[r²SCAN+rVV10] hydroxylated m-ZrO2(-111) surface (4.5 bridging OH/nm²), tricarbonyl(trimethylenemethane)ruthenium adsorbed on a full inhibitor layer of ethanol (bound by EtOH + OH* → C2H5O* + H2O; 4.5 per nm²), supercell area of 1.33 nm²: nearest-neighbor distance from the molecule's O to surface Zr = 2.60 Å, z(Ru, precursor) − z(top heavy atom, undisturbed layer) = 1.4 Å